DFT results

An O atom (bonded to 1 Ga and 3 Zn; 2.84 Å from the defect) at an O vacancy (charge 0; the missing O was bonded to 1 In, 2 Ga and 1 Zn; nearest metals Ga at 1.6 Å, Ga at 1.7 Å, Zn at 1.8 Å, In at 2.8 Å and Ga at 3.2 Å) in amorphous 1:3:6 indium-gallium-zinc oxide was studied in HSE06 on r2SCAN geometries (remark: such values missed their lab check; a learned potential made the glass), where its NQCC C_Q for ¹⁷O equals -2.91 MHz.

Within PBEsol on HSE06 geometries, a $\mathrm{Si_{Sn}}$ center in rutile SnO$_{2}$ (charge +1, spin 1/2, about C2v symmetry, nucleus: Sn with 6 O at 2.05 to 2.12 Å, 3.64 Å from the atom with the most spin, mean of 2 alike) is found to have a N↑ − N↓ in the atom's Voronoi cell of -0.001 electrons.

P42/nmc tetragonal Hf$_{0.5}$Zr$_{0.5}$O$_{2}$ containing 12.5% tin on the metal sites (fully relaxed Hf$_{14}$Zr$_{14}$Sn$_{4}$O$_{64}$ supercell, one special quasi-random structure) was studied in r2SCAN+rVV10 (remark: not checked against measurements), where its ε$_{∞}$ (mean) equals 4.83.

Within transition-state theory on ωB97M-V//r2SCAN+rVV10, the reaction O-H* + HfCp2Cl2 → O-Hf(C5H5)Cl2* + CpH (HfCp2Cl2 = dichlorobis(cyclopentadienyl)hafnium) at a full inhibitor layer of bis(dimethylamino)dimethylsilane (bound by SiMe2(NMe2)2 + H* → SiC4H12N* + C2H7N; 2.1 per nm²) on amorphous SiO$_{2}$ surface bearing 4.1 OH groups per nm² (surface cell area 1.45 nm², p = 10 Pa) (remark: not checked against measurements; one patch of a glass that a learned potential made; the slab has a lower form; with estimated vibrations) is found to have a log10 k$_{fwd}$ (k$_{fwd}$ in s⁻¹, adsorbed reactant) at 250 °C of -11.1.

The $\mathrm{Si_{In}}$–$\mathrm{N_{O}}$ complex in bixbyite In$_{2}$O$_{3}$ [#206] (charge 0, C1 symmetry, local vibrational mode: the 3rd highest of 7 found about its light atoms) was studied in PBEsol at r2SCAN's lattice (remark: its lab check passed, but had no case like this; the structure may be metastable in r2SCAN), where its vibrational frequency in the harmonic approximation equals 680 1/cm.

A Zr atom (bonded to 4 N, and to 2 O of the surface) of intact adsorbed Zr(NMe2)4 on hydroxylated monoclinic HfO$_{2}$($\bar{1}$11) surface (2.3 terminal OH/nm², 2.3 bridging OH/nm²) (coverage = 0.76/nm2) was studied in PBEsol ΔSCF on r2SCAN+rVV10 geometries (remark: its lab check passed, but had no case like this; its calibration, in a metal, may not carry over; at best metastable, as a reacted form is lower; less sure for a transition metal in a compound), where its binding energy E$_{b}$ of the zirconium 3d5/2 level with respect to the vacuum level of the surface without adsorbates (calibrated to one measured line) equals 185.70 eV.

dissociative electron ionisation of an isolated NCl molecule into N⁺, neutral Cl and 2 outgoing electrons was studied in r2SCAN-D4//ωB97X-D3(BJ) (remark: not checked against measurements), where its thermochemical threshold at 0 K equals 17.82 eV.

Within LAK on r2SCAN geometries, an O atom (bonded to 1 Ga and 2 Zn; 3.20 Å from the defect) at an O vacancy (charge 0; the missing O was bonded to 2 Ga and 2 Zn; nearest metals Ga at 1.4 Å, Zn at 1.6 Å, Zn at 2.3 Å, Ga at 2.4 Å and Zn at 3.5 Å) in InGaZnO$_{4}$ in the amorphous state (remark: such values missed their lab check; a learned potential made the glass) is found to have a NQCC C_Q for ¹⁷O of 4.94 MHz.

CH$_{3}$CCH/Ru(0001) was studied in r2SCAN+rVV10//rev-vdW-DF2 (remark: the same calculation in rev-vdW-DF2 missed its lab check), where its E$_{ad}$ (negative = bound) equals -3.38 eV and its formation energy referenced to gas-phase CH$_{4}$ and H$_{2}$ equals 1.93 eV.

Within PBE0-D3(BJ)/SMD//B3LYP-D4, the aqueous cleavage of the Si-O bond of Si(CH(CH3)2)(OH)2-OSiH3 (a cluster model of a low-k film or a silane's monolayer) by HF with H3O⁺ (associative mechanism, 3 additional explicit waters, preformed etchant complex at 1 mol/L) (remark: this method missed its lab check) is found to have a G$_{rel}$ of the 3rd intermediate (adduct, T = 25 °C, zero at isolated reactants) of 50.8 kJ/mol and a ΔG(separated reactants → product complex) at 25 °C of 8.8 kJ/mol.

interstitial H near the interface of pseudomorphic Al0.25Ga0.75N on GaN(0001) (5.3 Å into the GaN from interface 1, the Ga face, (0001), of GaN against Al0.25Ga0.75N, bonded to 1 N at charge +1, bonded to 3 Ga at charge -1) was studied in r²SCAN (remark: one site in one model; a metastable level in HSE06; the same calculation in HSE06 missed its lab check), where its thermodynamic charge-state transition energy (0/-1) from the valence band top of GaN equals 1.49 eV.

Within r2SCAN+rVV10//rev-vdW-DF2, Ta(CH$_{3}$)$_{3}$Cl$_{2}$(a) → Ta(CH$_{3}$)$_{3}$Cl(a) + Cl(a) on the Al-terminated (110) face of Al$_{3}$Ta (remark: the same calculation in rev-vdW-DF2 missed its lab check; an adsorbed state has a lower form, perhaps behind a barrier) is found to have a barrier height from the adsorbed reactant to the transition state of 0.36 eV.

Mo(CO)6 adsorbed on a full inhibitor layer of hexafluoroacetylacetone (enol) (bound by Hhfac + NH2* → C5HO2F6* + NH3; 1.7 per nm²), less one molecule per cell, on amorphous Si3N4 with 4.3 NH2 and 4.3 NH per nm² (1.16 nm² cell) was studied in transition-state theory on optB88-vdW//r2SCAN+rVV10 (remark: not checked against measurements; one patch of a glass that a learned potential made; the slab has a lower form; with estimated vibrations), where its Arrhenius E$_{a}$ for molecular desorption at 250 °C equals 0.78 eV, its log10(k$_{des}$/s⁻¹) for molecular desorption at 150 °C equals 7.2, its log10(k$_{des}$/s⁻¹) for molecular desorption at 250 °C equals 8.9 and its log10(k$_{des}$/s⁻¹) for molecular desorption at 350 °C equals 10.1.

Within r²SCAN, non-polar orthorhombic (Pbcn) HfO2 with Lu on 12.5% of the cation sites and Ta on 12.5% of the cation sites (stress-free, one quasi-random Hf24Lu4Ta4O64 cell) (remark: not checked against measurements) is found to have a ΔE vs. Pca2_1 of 2.0 meV per formula unit.

An F atom (bonded to 2 W of the surface) of adsorbed atomic F on clean W(110) (coverage = 0.88/nm2) was studied in PBEsol ΔSCF on r2SCAN+rVV10 geometries (remark: not checked against measurements), where its chemical shift of the fluorine 1s binding energy relative to fluorine bonded to hydrogen in HF vapour, corrected by adding the work function of the adsorbate-free surface equals -5.03 eV.

Within optB88-vdW//rev-vdW-DF2, the reaction CH2CCH* → CHCCH* + H* on N-terminated ε-TaN(10-11) (remark: not checked against measurements) is found to have a reaction energy E$_{rxn}$, non-interacting separate adsorbates of 0.27 eV.

Within PBEsol on HSE06 geometries, the $\mathrm{Au_{Si}}$–$\mathrm{Al_{Si}}$ complex in c-Si (charge state +1, total spin 1/2, point group approx. Cs) is found to have a total spin population on the Al atoms of 0.02 electrons, a total spin population on the Au atoms of 0.11 electrons and a total spin population on the Si atoms of 0.87 electrons.

the Mo-terminated A15 Mo3Si(001) / 7 Cl atoms per nm² / Mo2Si-terminated A15 Mo3Si(001) junction (sequence from the lowest layer up, close-packed atomic rows parallel to each other) was studied in r²SCAN (remark: this method missed its lab check; an idealized interface; a lower structure may exist), where its work of separation W$_{sep}$ at the weakest plane equals 1.49 J/m2.

Within PBE0-D3(BJ)/SMD//B3LYP-D4, the aqueous cleavage of the Si-O bond of SiF2-O in the ring SiF2O(SiH2O) (a cluster model of strained SiO2) by HF (3 further explicit waters, etchant at 1 mol/L, associative path) (remark: this method missed its lab check; the change with temperature is unreliable; rough, as its top isn't a saddle) is found to have a lg(k/s⁻¹) per bond from Eyring theory at 80 °C and c(etchant) = 1 mol/L of 6.2.

Within r2SCAN+rVV10, the reaction Si-O + HCl → Si-Cl + H-O of one molecule with one Si-O bond in organosilicate glass (SiCOH) with two methyl groups to three Si (modelled as Si27C18O45H54) (at one 1.62 Å bond picked as typical, with the attacked Si bonded to 4 O, and the leaving O to 2 Si at an angle of 145° to the bond) (remark: this method missed its lab check on reaction energies; the glass is a bond-switching model) is found to have an E(product) − E(empty glass) − E(free molecule) of 0.52 eV.

Within PBE0-D3(BJ), the gas-phase reaction SiMe3(NHiPr) → SiMe3(NH2) + propene (remark: not checked against measurements) is found to have a one-step activation enthalpy at 298 K of 280.0 kJ/mol and an entropy of activation at 298 K and 1 bar (one step) of -7 J/(mol K).

Within RPBE on r2SCAN geometries, amorphous TaB$_{2}$ with one added Ag atom (atom relaxed after insertion at the largest voids, unweighted mean over sites) (remark: not checked against measurements; a learned potential made the glass) is found to have a solution energy with respect to elemental bulk Ag of 2.80 eV.

C15 YIr2 [Fd-3m] (r2SCAN structure) was studied in GGA-PBEsol, where its resistivity–mean free path product, constant-λ approximation equals 24.9 ×10⁻¹⁶ Ω m².

Within RPBE//r2SCAN+rVV10, the reaction PH3(g) → PH2* + H* (dissociative adsorption) at the two atoms of one dimer (bare Si and bare Si) on bare Si(001)-2×1 surface with one Sb atom occupying the closest equivalent top-layer position that has no bond to the site (2.36 nm² slab cell) (remark: not checked against measurements) is found to have an energy of reaction, from isolated reactants to product of -1.80 eV.

the isolated neutral Cu–Pb diatomic system (lowest-energy electronic solution found, vs. two non-interacting atoms) was studied in scalar-relativistic PBE0 (remark: not checked against measurements), where its pair interaction energy at an interatomic distance of 0.8 Å equals 508.3 eV and its pair interaction energy at an interatomic distance of 0.9 Å equals 314.6 eV.

The etch step NF3(g) → 2 F (each on 2 Rh) + F (on 3 Rh) + N (on 3 Rh) (NF3 breaking its N-F bond) on clean Rh(111) (lateral cell area of 0.99 nm²) was studied in r2SCAN+rVV10 (remark: r2SCAN+rVV10's magnetism here may be an artefact), where its Bader charge of the reacting Rh atom in the activated complex equals 0.03 e, its Bader charge of the reacting N atom in the activated complex equals 0.62 e and its Bader charge of the reacting F atom in the activated complex equals -0.36 e.

Within RPBE//rev-vdW-DF2, the reaction Zn(C2H5)2(g) + MoO2Cl2(g) → Mo(s) + ZnCl2(g) + C2H6(g) + 2 CO(g) + 2 H2(g) (remark: this method missed its lab check, putting depositions too far uphill) is found to have an electronic energy of reaction of 2.18 eV, a reaction Gibbs energy at 200 °C with all gaseous species at partial pressures of 1 bar of -0.70 eV, a reaction Gibbs energy at 300 °C with all gaseous species at partial pressures of 1 bar of -1.21 eV and a reaction Gibbs energy at 400 °C with all gaseous species at partial pressures of 1 bar of -1.71 eV.

The reaction NH3(g) → NH2* + H* (dissociative adsorption; NH2 goes to the Si atom and H to the C atom) at an atom of a step's edge and the lower terrace's nearest (bare Si and bare C) on otherwise H-terminated 4H-SiC(000$\bar{1}$) with bilayer steps (2.62 nm² slab cell) was studied in rev-vdW-DF2//r2SCAN+rVV10 (remark: not checked against measurements), where its adsorption energy of the reactant before it reacts (negative values mean binding) equals -0.20 eV and its energy of reaction, from isolated reactants to product equals -3.82 eV.

Within PBE0-D3(BJ), the gas-phase reaction TiCl3I → TiCl2I + Cl is found to have a BDE at 298 K of 369.7 kJ/mol and a ΔS of reaction at T = 298 K and p = 1 bar of 145 J/(mol K).

Within GGA-PBEsol, hcp Ru(0001) (bottom) / Ru$_{2}$Al$_{3}$(110) in the Os$_{2}$Al$_{3}$ structure (top) (stacking from bottom to top, 15:3 coincidence cell, strain ≤ 1.8%, close-packed rows rotated by 25° from one crystal to the next) (remark: the same calculation in r2SCAN missed its lab check; an idealized interface) is found to have a W$_{adh}$, Ru$_{2}$Al$_{3}$ on Ru of 4.31 J/m2.

A Ga atom (bonded to 4 O; 3.48 Å from the defect) at an O vacancy (charge 0; the missing O was bonded to 3 In; nearest metals In at 1.7 Å, In at 1.9 Å, In at 2.6 Å, Ga at 3.4 Å and Ga at 3.5 Å) in amorphous InGaO_x (In/Ga = 1/1) was studied in r²SCAN (remark: such values missed their lab check; a learned potential made the glass), where its ⁷¹Ga quadrupolar coupling constant C_Q equals 24.8 MHz and its electric-field-gradient (EFG) asymmetry η equals 0.54.

the asymmetric ($\bar{5}$ $\bar{3}$ 4)/($\bar{3}$ 2 1) grain boundary with 31° misorientation in θ-CuAl$_{2}$ was studied in RPBE (remark: not checked against measurements), where its grain boundary energy equals 0.43 J/m2.